Calculated properties

compound & symmetry & system & method & calculated bandgap energy [eV] \\
\hline
Ti$_2$AuScO$_6$ & I$\bar{4}$2m, No. 121 & - & PBE+U & 0.72 \\
KNaZn2F6 & Fm-3m & - & LAK & 4.22 \\
Nb$_2$LiCsO$_6$ & P4/mmm, No. 123 & - & r2SCAN & 1.83 \\
Pb4C3Ge & P-4m2 & -2% biaxial strain in the (001) plane & PBEsol & 0.00 \\
PTaO$_4$ & Cmcm, No. 63 & same cell size and shape as PVO$_4$ & PBE & 0.00 \\
TaErLi & P6$_3$/mmc, No. 194 & - & r2SCAN & 0.00 \\
Au4NF & P-43m & - & PBE+D3 & 0.00 \\
PtNi5Si3 & Amm2 & +1.2% biaxial strain in the (001) plane & PBEsol & 0.00 \\